Calculated properties

zinc-blende GaSb, W substitutional on Ga
functional: r²SCAN+rVV10 with HSE06 band edges
remark: an unsure finite-size correction; spin-orbit coupling matters here, and is left out; less sure for a partly filled d or f shell
transition level ε(+/0) measured from the VBM: 0.47 eV
transition level ε(+/0) measured down from the CBM: 0.41 eV
transition level ε(0/-) measured from the VBM: 0.71 eV
transition level ε(0/-) measured down from the CBM: 0.17 eV

wurtzite GaN with Sc on 8.33% of the cation sites, (0001) film at +2% biaxial strain, one quasi-random Ga44Sc4N48 cell
functional: r²SCAN+rVV10
mean atomic charge of Ga from Bader analysis: 1.65 e
mean atomic charge of Sc from Bader analysis: 1.91 e
mean atomic charge of N from Bader analysis: -1.68 e

NiAl(110) (clean surface), surface Al atom (bonded to 6 Ni and 4 Al, and to F of the adsorbate; 0.1 Å above the adsorbate-free surface's top heavy atom) beside intact adsorbed TiF4, coverage 1.08 per nm²
functional: PBEsol ΔSCF on r²SCAN+rVV10 geometries
remark: its lab check passed, but had no case like this
Al 2p3/2 chemical shift referenced to the substrate's own Al 2p3/2 line: 0.54 eV

W [Im-3m], Pt on W's site
functional: RPBE + defect scattering theory
dρ_0/dc (c → 0): 10.3 μΩ cm per at.%

a-In-Ga-O (cation ratio In:Ga = 2:1), O atom (bonded to 3 In; 2.89 Å from the defect) at interstitial H (charge -1; as H on metal; nearest metals In at 1.9 Å, In at 1.9 Å, In at 2.8 Å, In at 3.0 Å and In at 3.3 Å)
functional: LAK on r²SCAN geometries
remark: such values missed their lab check; a learned potential made the glass; usually not the lowest form at this charge; includes a lasting rearrangement of the glass
electric quadrupole coupling constant C_Q of the O-17 nucleus: 4.74 MHz

two-atom system of uncharged Na and I in free space, lowest electronic state found, head-on collision, by centre-of-mass energy
functional: scalar-relativistic ωB97M-V
remark: not checked against measurements
minimum internuclear distance at a collision energy of 1 eV: 1.909 Å
minimum internuclear distance at a collision energy of 3 eV: 1.807 Å
minimum internuclear distance at a collision energy of 10 eV: 1.587 Å
minimum internuclear distance at a collision energy of 30 eV: 1.299 Å
minimum internuclear distance at a collision energy of 100 eV: 1.001 Å
minimum internuclear distance at a collision energy of 300 eV: 0.766 Å

two-atom system of uncharged Br and Ru in free space, lowest electronic state found, spin-unrestricted
functional: scalar-relativistic r²SCAN
number of excess majority-spin electrons at a distance of 1.3 Å: 1
number of excess majority-spin electrons at a distance of 1.4 Å: 1
number of excess majority-spin electrons at a distance of 1.5 Å: 3
number of excess majority-spin electrons at a distance of 1.6 Å: 3
number of excess majority-spin electrons at a distance of 1.8 Å: 3
number of excess majority-spin electrons at a distance of 2 Å: 3

the reaction Co(Me-amd)2(g) + SiHCl3(g) → CoSi(s) + 2 CH3NCNCH3(g) + C2H4(g) + 3 HCl(g), Me-amd: N,N'-dimethylacetamidinate
functional: RPBE//rev-vdW-DF2
remark: this method missed its lab check, putting depositions too far uphill
electronic energy change of the reaction, ΔE: 2.63 eV
ΔG_rxn (200 °C, each gas at 1 bar): -0.45 eV
ΔG_rxn (300 °C, each gas at 1 bar): -1.02 eV
ΔG_rxn (400 °C, each gas at 1 bar): -1.59 eV

Cu in place of one Si atom 2.5 Å below the Si-terminated tetragonal MoSi2(112) surface
functional: RPBE on rescaled rev-vdW-DF2 geometries
remark: the same calculation in rev-vdW-DF2 missed its lab check on pure metals
formation energy of substitutional Cu on the Si site (referenced to the elemental solids): 1.38 eV
seg. energy (ref. like site at depth 4.4 Å, negative favors this site): -0.34 eV

N on O's site in amorphous In-Ga-Zn oxide (In:Ga:Zn = 2:2:1), at an O site originally bonded to Ga at 1.82 Å, Ga at 1.86 Å, Zn at 1.95 Å
functional: HISS
remark: a learned potential made the glass; not checked against measurements, and a related check on crystals missed; one site in one model
transition level ε(+/-) measured down from the CBM: 0.85 eV
transition level ε(+/-) measured from the VBM: 2.54 eV

C [Fd-3m], under a constant hydrostatic tension of 2 GPa, in tension along [111], other stresses relaxed, stress and strain counted from the hydrostatic state
functional: DFT (r2SCAN)
effective elastic modulus of the slowest sound wave at tensile strain ε = 12.5%: 20.8 GPa

electron-impact dissociative attachment of GeH3(OH) gas forming GeH2(OH) and H⁻
functional: ωB97M-V//ωB97X-D3(BJ)
remark: not checked against measurements
thermochemical threshold E_th(0 K): 2.71 eV

the reaction Mo(NH2)Br* → Mo(NH)Br* + H* on Mo/N-terminated β-Mo2N(001)
functional: harmonic transition-state theory on r²SCAN+rVV10//rev-vdW-DF2
remark: the same calculation in rev-vdW-DF2 missed its lab check on barriers
300 °C reverse rate constant per site at unit coverages, log10(k/s⁻¹): 1.4

the reaction AlH(N(CH3)2)2* → Al(N(CH3)2)2* + H* on Al-terminated γ-TiAl(110)
functional: harmonic transition-state theory on r²SCAN+rVV10//rev-vdW-DF2
remark: the same calculation in rev-vdW-DF2 missed its lab check on barriers; the slab's lower magnetic state isn't used
log10 of the forward rate constant in s⁻¹ at 200 °C: 11.4
log10 of the forward rate constant in s⁻¹ at 300 °C: 11.9
log10 of the forward rate constant in s⁻¹ at 400 °C: 12.2
300 °C reverse rate constant per site at unit coverages, log10(k/s⁻¹): 8.2
log10 of the reaction probability per gas-surface collision at 300 °C: 0.0

the reaction SiBrCH3* → CH3* + SiBr* on Si-terminated C54-TiSi2(111)
functional: harmonic transition-state theory on rev-vdW-DF2
remark: this method missed its lab check on barriers; a lower minimum than the products' lies just after the saddle
300 °C reverse rate constant per site at unit coverages, log10(k/s⁻¹): 4.8

fcc Cu(111) / D513 Pd2Al3(11-20) junction, listed from the bottom up, matched at 20:3 surface cells, strained by up to 1.1%, each crystal's close-packed rows turned from the last one's by 13°
functional: r²SCAN + Landauer transport
remark: this method missed its lab check on sharp joins of pure metals; an idealized interface
RA: 0.686 fΩ m²
mean electron reflection probability for incidence from the lower Cu: 56.1 %
average electron reflection probability on incidence from the upper Pd2Al3: 10.8 %
Landauer conductance per unit area: 0.4871 ×10¹⁵ S/m²

tetragonal ZrO2 in P42/nmc with Ge on 12.5% of cation sites, dopants filling adjacent cation planes in sequence, normal to c of the polar phase, stress-free, Zr28Ge4O64 cell
functional: DFT (LDA)
remark: the same calculation in r2SCAN+rVV10 missed its lab check
energy relative to the antipolar Pbca phase: -119.9 meV per formula unit

single Co adatom on 1 ML pseudomorphic W/Ru(0001)
functional: r²SCAN+rVV10
remark: this method missed its lab check on metal adatoms; functionals disagree on its spin; the added element's arrangement is assumed
adsorption energy referenced to the isolated gas-phase atom (negative if bound): -4.692 eV

gas-phase electron-impact dissociative ionization e + GeCl2Br2 → GeCl2Br⁺ + Br + 2e
functional: B2GP-PLYP-D3(BJ)//ωB97X-D3(BJ)
remark: not checked against measurements
thermochemical threshold E_th(0 K): 11.46 eV

Mo/GaSe monolayer with one upper-face Se monovacancy (one Mo atom, no substrate)
functional: r²SCAN+rVV10
remark: this method missed its lab check
depth of the deepest binding site below the free-atom energy (positive if bound): 4.95 eV
energy of the Mo atom at its global minimum site, bulk Mo as reference: 1.04 eV
energy relative to an adatom on the pristine sheet at its deepest site: -4.31 eV

dissociation of adsorbed CH3CH2CH2CH2 into adsorbed CH3CH2CH2CH and H on the Al/Sc-terminated Al3Sc(111) surface
functional: rev-vdW-DF2
remark: this method missed its lab check
activation energy (E_a) relative to the adsorbed reactant state: 0.91 eV

H on O's site in a stack of orthorhombic Hf0.5Zr0.5O2 between TiN(111) electrodes with 5.6 more O per nm², 8.0 Å from the electrode's outer plane at interface 1, in the orthorhombic Hf0.5Zr0.5O2, at a site bonded to 2 Hf + 1 Zr, 6.3×10¹³ per cm²
functional: DFT (r2SCAN)
remark: one site in one model; the defect moves or rebonds away from this site; includes another atom's leaving its site; not checked against measurements
defect formation energy for electrons exchanged with the electrode Fermi level, with respect to H2 and O2 molecules: 5.19 eV

HfZrO4 [Pc], Al substitutional on Hf, polar orthorhombic phase, Hf and Zr in alternate (001) planes, charge -1
functional: DFT (r2SCAN)
average net Bader charge of 2 zirconium atoms at a distance of 3.4 Å from the defect centre: 2.67 e
Bader charge of one Hf atom 3.5 Å from the defect center: 2.65 e
Bader charge of one Zr atom 3.5 Å from the defect center: 2.66 e
Bader charge of one Hf atom 3.6 Å from the defect center: 2.65 e
Bader charge of one O atom 3.6 Å from the defect center: -1.32 e
Bader charge of one Hf atom 3.7 Å from the defect center: 2.65 e

a-In-Ga-O (cation ratio In:Ga = 1:5), Ga atom (neighbours O at 1.90, 1.92, 1.97 and 2.01 Å; nearest metal Ga at 2.90 Å; 1.92 Å from the defect) with the most spin in its sphere at an O vacancy (charge +1; the missing O was bonded to 3 Ga; nearest metals Ga at 1.7 Å, Ga at 1.9 Å, Ga at 2.2 Å, Ga at 3.4 Å and Ga at 3.5 Å)
functional: HSE06 on r²SCAN geometries
remark: not checked against measurements; a learned potential made the glass; this method's Ga and In couplings were 30 to 70% too small in two measured radicals; the isotropic part lacks core polarization; this form is never the stable one in HSE06
isotropic average Tr(A)/3 of the ⁶⁹Ga hyperfine tensor: 1287 MHz
⁶⁹Ga principal hyperfine coupling (smallest in magnitude): 1232 MHz
⁶⁹Ga hyperfine coupling A_yy (intermediate-magnitude principal value): 1233 MHz
largest-magnitude ⁶⁹Ga A-tensor principal component: 1397 MHz